We ran DFT (LDA) on vacancy-ordered double perovskite Cs2PbCl6 [Fm-3m] and found that its energy of formation is -1.58 eV/atom.
We ran PET-MAD-S 1.6 (machine-learned potential) on Na2Hg2TeSe [No. 12] and found that its energy of formation is -0.66 eV/atom.
When Hf2ZrRh [P4/mmm] is calculated with r2SCAN-L, the energy of formation is -0.44 eV/atom.
We ran MACE-MPA-0 (machine-learned potential) on AgHfPd2 [P4/mmm] and found that its energy of formation is -0.56 eV/atom.
When AlScIn2N4 [No. 65] is calculated with WC, the energy of formation is -0.82 eV/atom.
We ran rVV10 on Tl2Pb2S3 [No. 12] and found that its energy of formation is -0.55 eV/atom.
When ScPtSn [No. 186] is calculated with DFT (r2SCAN), the energy of formation is -1.04 eV/atom.
When Y2Si3 [Fdd2] is calculated with DFT (r2SCAN), the energy of formation is -0.65 eV/atom.
When VTaO4 [No. 22] is calculated with r2SCAN+rVV10 (remark: not the ground state), the energy of formation is -2.90 eV/atom.
When ScAu2Al [No. 225] is calculated with N12, the energy of formation is -0.63 eV/atom.
We ran MS-B86bl on NbAu [No. 51] (remark: doubtful: it includes the strain energy of another functional's geometry) and found that its energy of formation is -0.22 eV/atom.
We ran hybrid DFT (HSE06) on Ti2SiC [No. 194] and found that its energy of formation is -0.92 eV/atom.
We ran PET-OMAD-S (machine-learned potential) on HfAlS [P4/nmm] and found that its energy of formation is -0.97 eV/atom.
When TiMo2Cr [No. 123] is calculated with MS0, the energy of formation is 0.03 eV/atom.
When In4GeBi2S [No. 121] is calculated with r2SCAN+D3(BJ)-ATM, the energy of formation is -0.15 eV/atom.
When Sr4MgS5 [No. 139] is calculated with DFT-PBEsol, the energy of formation is -2.00 eV/atom.
When BaCaLa2Rh [No. 123] is calculated with mBEEF, the energy of formation is -0.34 eV/atom.
We ran DFT (r2SCAN) on ZrSi2Ge3 [No. 156] and found that its energy of formation is 0.17 eV/atom.
When AuIn2SbTe2 [No. 119] is calculated with rVV10, the energy of formation is -0.12 eV/atom.
We ran hybrid DFT (HSE06) on Ag3CuAl2 [No. 6] (remark: doubtful: it includes the strain energy of another functional's geometry) and found that its energy of formation is -0.06 eV/atom.
We ran hybrid DFT (HSE06) on Al6P2AsSb3 [P3m1] and found that its energy of formation is -0.42 eV/atom.
When Al3P2N [No. 115] is calculated with hybrid DFT (HSE06), the energy of formation is -0.78 eV/atom.
When Na3Ti2CoO6 [No. 12] is calculated with DFT (r2SCAN), the energy of formation is -2.52 eV/atom.
We ran DFT (r2SCAN) on TaVMoCu [No. 216] and found that its energy of formation is 0.10 eV/atom.
We ran DFT-PBEsol on MgPb2SnSe4 [No. 12] and found that its energy of formation is -0.67 eV/atom.
When MgCoGa [No. 107] is calculated with DFT (LDA), the energy of formation is -0.17 eV/atom.
We ran r2SCAN+rVV10 on Ba2CaPbSe4 [P2/m] and found that its energy of formation is -1.92 eV/atom.
We ran r2SCAN+rVV10 on WNi2Au [No. 123] and found that its energy of formation is 0.07 eV/atom.
When lanthanum tungsten nitride [No. 26] is calculated with hybrid DFT (HSE06), the energy of formation is -1.02 eV/atom.
When Cd3HgZn2Te6 [No. 156] is calculated with DFT-PBEsol, the energy of formation is -0.33 eV/atom.
We ran r2SCAN+SOC on TaTiZnGa [I-4m2] and found that its energy of formation is -0.27 eV/atom.
When Hf4CF3 [Pm-3m] is calculated with DFT (r2SCAN), the energy of formation is -1.08 eV/atom.